TaW<sub>6</sub>Cu (space group #123) / SevenNet-0 (machine-learned potential) / modulus of rigidity (Hill average): 42.98 GPa / Young's modulus E in the Hill approximation: 122.7 GPa / C<sub>11</sub>: 351.3 GPa / C<sub>12</sub>: 239.9 GPa / C<sub>13</sub>: 263.2 GPa / C<sub>33</sub>: 313.2 GPa
CrPt<sub>2</sub>Al (space group #123) / PET-OMat-S (machine-learned potential) / modulus of rigidity (Hill average): 77.74 GPa / Young's modulus E in the Hill approximation: 201.8 GPa / highest phonon frequency at q = 0 for the cell used in the calculation: 284.2 cm^-1 / isotropic Poisson ratio (VRH): 0.298 / polycrystalline longitudinal elastic wave velocity v<sub>l</sub>: 4.528 km/s / transverse wave speed c<sub>T</sub> in a polycrystalline solid: 2.429 km/s
HfTiO<sub>4</sub> (space group #65), on the lattice of HfGeO4 / DFT-PBEsol / modulus of rigidity (Hill average): 97.34 GPa / Young's modulus E in the Hill approximation: 260.8 GPa / isotropic Poisson ratio (VRH): 0.340 / polycrystalline longitudinal elastic wave velocity v<sub>l</sub>: 7.380 km/s / transverse wave speed c<sub>T</sub> in a polycrystalline solid: 3.638 km/s
Zr<sub>3</sub>Ni<sub>3</sub>Al<sub>2</sub>Ga (space group #38) / MACE-MPA-0 (machine-learned potential) / modulus of rigidity (Hill average): 52.99 GPa / Young's modulus E in the Hill approximation: 140.6 GPa / isotropic Poisson ratio (VRH): 0.327 / polycrystalline longitudinal elastic wave velocity v<sub>l</sub>: 5.572 km/s / transverse wave speed c<sub>T</sub> in a polycrystalline solid: 2.826 km/s / Debye temperature from elastic constants: 374.7 K
GeSi<sub>5</sub>C<sub>6</sub> (space group #115), on the lattice of SnSi5C6 / DFT (r2SCAN) / modulus of rigidity (Hill average): 183.0 GPa / Young's modulus E in the Hill approximation: 407.8 GPa / C<sub>11</sub>: 451.2 GPa / C<sub>12</sub>: -6.96 GPa / C<sub>13</sub>: 85.09 GPa
Cs2BiF6 (space group Fm-3m) / DFT-PBEsol / modulus of rigidity (Hill average): 4.85 GPa / Young's modulus E in the Hill approximation: 12.98 GPa / C<sub>11</sub>: 19.85 GPa / C<sub>12</sub>: 9.99 GPa / C<sub>44</sub>: 4.80 GPa / isotropic Poisson ratio (VRH): 0.337
In<sub>3</sub>AlP<sub>2</sub>Sb<sub>2</sub> (space group #5) / PET-MAD-S 1.6+D3(BJ) (machine-learned potential) / modulus of rigidity (Hill average): 25.78 GPa / Young's modulus E in the Hill approximation: 67.16 GPa / highest phonon frequency at q = 0 for the cell used in the calculation: 359.2 cm^-1 / E − E(Cmm2 ordering): 5.952 meV/atom / isotropic Poisson ratio (VRH): 0.303 / empirically estimated Vickers hardness: 3.893 GPa
Sn<sub>3</sub>Sc<sub>2</sub>Se<sub>6</sub> (space group #162) / MACE-MPA-0 (machine-learned potential) / modulus of rigidity (Hill average): 18.35 GPa / Young's modulus E in the Hill approximation: 48.06 GPa / C<sub>11</sub>: 61.93 GPa / C<sub>12</sub>: 27.95 GPa / C<sub>13</sub>: 29.14 GPa / C<sub>33</sub>: 86.64 GPa
CsK3Cl8F4 (space group I4/mmm) / PET-MAD-S 1.6 (machine-learned potential) / modulus of rigidity (Hill average): 5.99 GPa / Young's modulus E in the Hill approximation: 16.49 GPa / C<sub>11</sub>: 33.84 GPa / C<sub>12</sub>: 14.71 GPa / C<sub>13</sub>: 6.16 GPa / C<sub>33</sub>: 90.45 GPa
TiHfMn<sub>4</sub> (space group #164) / SevenNet-0 (machine-learned potential) / modulus of rigidity (Hill average): 32.18 GPa / Young's modulus E in the Hill approximation: 91.20 GPa / C<sub>11</sub>: 247.6 GPa / C<sub>12</sub>: 168.0 GPa / C<sub>13</sub>: 152.7 GPa / C<sub>33</sub>: 215.4 GPa
ZnTiO<sub>3</sub> (space group #62) / DFT-PBEsol / modulus of rigidity (Hill average): 97.10 GPa / Young's modulus E in the Hill approximation: 252.4 GPa / isotropic Poisson ratio (VRH): 0.300 / polycrystalline longitudinal elastic wave velocity v<sub>l</sub>: 7.902 km/s / transverse wave speed c<sub>T</sub> in a polycrystalline solid: 4.225 km/s
InSbTe<sub>2</sub> (space group #12) / PET-MAD-S 1.6 (machine-learned potential) / modulus of rigidity (Hill average): 8.35 GPa / Young's modulus E in the Hill approximation: 22.41 GPa / isotropic Poisson ratio (VRH): 0.342 / polycrystalline longitudinal elastic wave velocity v<sub>l</sub>: 2.525 km/s / transverse wave speed c<sub>T</sub> in a polycrystalline solid: 1.237 km/s / Debye temperature from elastic constants: 123.7 K
ScMnSnN (space group #187) / MACE-MPA-0 (machine-learned potential) / modulus of rigidity (Hill average): 41.12 GPa / Young's modulus E in the Hill approximation: 104.6 GPa / C<sub>11</sub>: 153.5 GPa / C<sub>12</sub>: 83.41 GPa / C<sub>13</sub>: 27.26 GPa / C<sub>33</sub>: 122.8 GPa
WMo<sub>3</sub>S<sub>7</sub>Se (space group #156) / r2SCAN+D3(BJ) / modulus of rigidity (Hill average): 41.53 GPa / Young's modulus E in the Hill approximation: 101.0 GPa / C<sub>11</sub>: 233.7 GPa / C<sub>12</sub>: 58.13 GPa / C<sub>13</sub>: 10.34 GPa
Sr<sub>3</sub>Ag<sub>2</sub>Zn<sub>2</sub>P<sub>4</sub> (space group #164) / PET-OMat-S (machine-learned potential) / modulus of rigidity (Hill average): 35.08 GPa / Young's modulus E in the Hill approximation: 87.50 GPa / C<sub>11</sub>: 119.8 GPa / C<sub>12</sub>: 41.49 GPa / C<sub>13</sub>: 28.95 GPa / C<sub>33</sub>: 89.15 GPa
V4CrRu3 (space group P4/mmm) / PET-OMat-S (machine-learned potential) / modulus of rigidity (Hill average): 96.07 GPa / Young's modulus E in the Hill approximation: 253.4 GPa / C<sub>11</sub>: 378.4 GPa / C<sub>12</sub>: 155.2 GPa / C<sub>13</sub>: 164.7 GPa / C<sub>33</sub>: 370.3 GPa
CsAsCl<sub>6</sub> (space group #166) / PET-MAD-S 1.6 (machine-learned potential) / modulus of rigidity (Hill average): 5.76 GPa / Young's modulus E in the Hill approximation: 14.68 GPa / C<sub>11</sub>: 28.75 GPa / C<sub>12</sub>: 5.74 GPa / C<sub>13</sub>: -0.04 GPa / C<sub>33</sub>: 29.37 GPa
In<sub>6</sub>N<sub>2</sub>P<sub>3</sub>As (space group #156) / MACE-MPA-0 (machine-learned potential) / modulus of rigidity (Hill average): 25.80 GPa / Young's modulus E in the Hill approximation: 68.78 GPa / C<sub>11</sub>: 106.2 GPa / C<sub>12</sub>: 55.68 GPa / C<sub>13</sub>: 42.96 GPa / C<sub>33</sub>: 122.7 GPa
CuInBr<sub>4</sub> (space group #82) / PET-MAD-S 1.6 (machine-learned potential) / modulus of rigidity (Hill average): 5.88 GPa / Young's modulus E in the Hill approximation: 14.78 GPa / C<sub>11</sub>: 13.53 GPa / C<sub>12</sub>: 5.14 GPa / C<sub>13</sub>: 10.61 GPa / C<sub>33</sub>: 20.46 GPa
Cu<sub>10</sub>Au<sub>2</sub>In<sub>3</sub>Bi (space group #47) / MACE-MPA-0 (machine-learned potential) / modulus of rigidity (Hill average): 27.37 GPa / Young's modulus E in the Hill approximation: 75.11 GPa / isotropic Poisson ratio (VRH): 0.372 / polycrystalline longitudinal elastic wave velocity v<sub>l</sub>: 3.584 km/s / transverse wave speed c<sub>T</sub> in a polycrystalline solid: 1.616 km/s / Debye temperature from elastic constants: 216.8 K
Ti3VCN (space group Amm2) / MACE-MPA-0 (machine-learned potential) / modulus of rigidity (Hill average): 96.69 GPa / Young's modulus E in the Hill approximation: 250.8 GPa / isotropic Poisson ratio (VRH): 0.297 / polycrystalline longitudinal elastic wave velocity v<sub>l</sub>: 8.179 km/s / transverse wave speed c<sub>T</sub> in a polycrystalline solid: 4.394 km/s / Debye temperature from elastic constants: 634.7 K
BaSrIn<sub>2</sub>Al<sub>2</sub>Te<sub>8</sub> (space group #89) / PET-MAD-S 1.6 (machine-learned potential) / modulus of rigidity (Hill average): 13.59 GPa / Young's modulus E in the Hill approximation: 34.21 GPa / C<sub>11</sub>: 37.16 GPa / C<sub>12</sub>: 16.63 GPa / C<sub>13</sub>: 12.96 GPa / C<sub>33</sub>: 54.94 GPa
B19 WIr (space group #51) / PET-OMat-S (machine-learned potential) / modulus of rigidity (Hill average): 166.2 GPa / Young's modulus E in the Hill approximation: 424.0 GPa / isotropic Poisson ratio (VRH): 0.275 / polycrystalline longitudinal elastic wave velocity v<sub>l</sub>: 5.106 km/s / transverse wave speed c<sub>T</sub> in a polycrystalline solid: 2.844 km/s / Debye temperature from elastic constants: 380.7 K
KNaSrCaCl<sub>6</sub> (space group #146) / MACE-MPA-0 (machine-learned potential) / modulus of rigidity (Hill average): 9.23 GPa / Young's modulus E in the Hill approximation: 24.24 GPa / C<sub>11</sub>: 33.39 GPa / C<sub>12</sub>: 16.03 GPa / C<sub>13</sub>: 16.60 GPa / C<sub>33</sub>: 29.48 GPa